Calculated properties

Task: estimate the PBE result for GeSi3O8 (space group P2/m, monoclinic) ((001)-plane biaxial strain: -1%).
Answer: hole effective mass (harmonic mean over directions) 1.323 m_0, strain energy per atom 2.848 meV atom⁻¹ and mean in-plane stress σ∥ (positive = tensile) -5.087 GPa

Q: What does rVV10 give for WCr3O12 (space group Pm)?
A: The hole effective mass (harmonic mean over directions) is 2.309 m_0.

Q: What does rev-vdW-DF2 give for paraelectric SbSI (space group Pnma) (+2.4% uniaxial strain along [010]) (remark: doubtful)?
A: The hole effective mass (harmonic mean over directions) is 0.527 m_0.

Task: estimate the PBE result for TaNbO5 (space group Pmm2, orthorhombic).
Answer: hole effective mass (harmonic mean over directions) 2.049 m_0

Q: What does TPSS give for Cs2PtC2 (space group P-3m1, trigonal) (remark: doubtful)?
A: The hole effective mass (harmonic mean over directions) is 0.394 m_0.

Q: What does r2SCAN give for HfSiO4 (space group P321, trigonal)?
A: The hole effective mass (harmonic mean over directions) is 1.540 m_0.

Q: What does PBE give for Sr2AlNbO6 (space group P4/mmm, tetragonal) (remark: doubtful)?
A: The hole effective mass (harmonic mean over directions) is 1.284 m_0.

Task: estimate the TPSS result for Li5PS4Cl2 (space group Amm2, orthorhombic) (-1.5% [010] uniaxial strain).
Answer: hole effective mass (harmonic mean over directions) 1.318 m_0

Experimentally, unstrained AlSb (zincblende, F-43m) has a hole mass of 0.4 m_e (300 K).
Task: estimate the PBE+D3(BJ) result for AlSb (space group F-43m, cubic) (-0.5% [111] uniaxial strain).
Answer: hole effective mass (harmonic mean over directions) 0.180 m_0

Q: What does PBE+D4 give for In2AlP2As (space group P3m1, trigonal)?
A: The hole effective mass (harmonic mean over directions) is 0.146 m_0, the isotropic shear modulus μ (Hill approximation) is 33.38 GPa, the aggregate Young's modulus Y (VRH) is 85.90 GPa, the C11 is 117.3 GPa and the C12 is 44.08 GPa.

Task: estimate the PBE result for Ge5Si11 (space group Pm, monoclinic) ((001)-plane biaxial strain: -1%).
Answer: hole effective mass (harmonic mean over directions) 0.169 m_0, strain energy per atom 2.621 meV atom⁻¹ and mean in-plane stress σ∥ (positive = tensile) -2.011 GPa

Q: What does rSCAN give for TaVO5 (space group Cm, monoclinic)?
A: The hole effective mass (harmonic mean over directions) is 2.229 m_0.

Task: estimate the PBE result for MoWO6 (space group Amm2, orthorhombic) ((001)-plane biaxial strain: -0.8%) (remark: doubtful).
Answer: hole effective mass (harmonic mean over directions) 1.617 m_0

Q: What does PBE give for K2Si2O5 (space group I41/a) (remark: doubtful)?
A: The hole effective mass (harmonic mean over directions) is 5.686 m_0.

Q: What does r2SCAN give for SnGeSi4 (space group P3m1)?
A: The hole effective mass (harmonic mean over directions) is 0.171 m_0, the isotropic shear modulus μ (Hill approximation) is 55.29 GPa, the aggregate Young's modulus Y (VRH) is 134.4 GPa, the C11 is 158.0 GPa and the C12 is 41.21 GPa.

Q: What does SCAN give for a two-dimensional (2D) nanosheet of Mo2S3Se (+1.5% uniaxial strain along the shortest lattice vector)?
A: The hole effective mass (harmonic mean over directions) is 2.525 m_0.